DFT results

Task: estimate the r2SCAN+rVV10 result for the reaction BH3(g) + H* → BH2* + H2(g) (exchange with a surface group; the two bonds swap partners) at a surface Si atom on H-covered Si(111) (1.15 nm² cell) (remark: not checked against measurements).
Answer: adsorption energy before reaction, E(adsorbed) − E(separated) -0.83 eV and reaction energy ΔE, separated reactants → separated products 0.01 eV

Task: estimate the r2SCAN+rVV10 result for the reaction O-H* + TiCl4 → O-TiCl3* + HCl (first ligand exchange) on hydroxylated wurtzite ZnO(10-10), with 3.0 terminal OH, 3.0 bridging OH and 3.0 H2O per nm² (1.34 nm² slab cell) (remark: not checked against measurements; other bonds change too).
Answer: adsorption energy before reaction, E(adsorbed) − E(separated) -1.62 eV, reaction energy ΔE, separated reactants → separated products -0.97 eV, reaction energy excluding product desorption (separated reactants to adsorbed products) -1.46 eV and desorption energy E$_{des}$ (gaseous product) 0.49 eV

Q: What does ωB97M-V//r2SCAN+rVV10 with a CCSD(T) cluster correction give for the etch step (*N)2(*NH)Si(NH2) + COF2(g) → (*N)2(*NH)SiF + NH2(COF)(g) (COF2 replacing NH2) on Si$_{3}$N$_{4}$(0001) (β phase) covered by NH$_{2}$ at 6.0 per nm² and NH at 6.0 per nm² (lateral cell area of 1.50 nm²) (remark: not checked against measurements)?
A: The E$_{ads}$ of the reactant prior to reaction (more negative = stronger binding) is -0.46 eV, the overall reaction energy, separated reactants to separated products is -1.61 eV, the E(adsorbed products) − E(separated reactants) is -2.31 eV and the desorption energy of the product molecule is 0.70 eV.

Task: estimate the HSE06-D3(BJ)//r2SCAN+rVV10 result for the reaction Si2H6(g) → Si2H5* + H* (dissociative adsorption; Si2H5 goes to the P atom and H to the Si atom) at the two atoms of one dimer (bare Si and bare P) on clean silicon (001) surface with a 2×1 reconstruction (2.36 nm² slab cell) (remark: not checked against measurements; its electronic state is in doubt).
Answer: adsorption energy before reaction, E(adsorbed) − E(separated) -0.74 eV and reaction energy with the separated reactants as the zero of energy, to the product -1.82 eV

Task: estimate the HSE06-D3(BJ)//r2SCAN+rVV10 result for the reaction Ge-H* + SiMe3(NMe2) → Ge-SiMe3* + HNMe2 (ligand exchange on a hydrogen-ended surface) on Ge(111) whose outermost Ge atoms each hold one H (1.25 nm² slab cell) (remark: not checked against measurements).
Answer: adsorption energy before reaction, E(adsorbed) − E(separated) -0.54 eV, reaction energy ΔE, separated reactants → separated products -0.29 eV, reaction energy excluding product desorption (separated reactants to adsorbed products) -0.67 eV and desorption energy E$_{des}$ (gaseous product) 0.38 eV

Q: What does RPBE//r2SCAN+rVV10 give for the reaction NH3(g) → NH2* + H* (dissociative adsorption; NH2 goes to the Si atom and H to the C atom) at two bonded surface atoms (bare Si and bare C) on otherwise H-covered 4H-SiC(11-20) (1.07 nm² cell) (remark: not checked against measurements)?
A: The adsorption energy before reaction, E(adsorbed) − E(separated) is -0.81 eV and the reaction energy with the separated reactants as the zero of energy, to the product is -2.65 eV.

Task: estimate the r2SCAN+rVV10 result for the reaction PH3(g) + Cl* → PH2* + HCl(g) (exchange with a surface group; the two bonds swap partners) at a surface Ge atom next to Si on Cl-terminated Si(001)-(2×1) (2.36 nm² slab cell) (remark: not checked against measurements).
Answer: adsorption energy before reaction, E(adsorbed) − E(separated) -0.13 eV, reaction energy ΔE, separated reactants → separated products 0.19 eV and reaction energy excluding product desorption (separated reactants to adsorbed products) 0.43 eV

Task: estimate the HSE06-D3(BJ)//r2SCAN+rVV10 result for the etch step (*O)2SiF2 + CF4(g) → (*O)SiF3 + *OCF3 (CF4 breaking the Si-O back bond) on F-terminated α-quartz SiO$_{2}$(0001) (9.7 F/nm²) (periodic slab with a lateral area of 1.44 nm²) (remark: not checked against measurements).
Answer: E$_{ads}$ = E(surface + reactant) − E(surface) − E(reactant) -0.12 eV, product energy minus the sum of the isolated reactant energies 1.74 eV and reaction energy from separated reactants to product at the most favorable site found 1.35 eV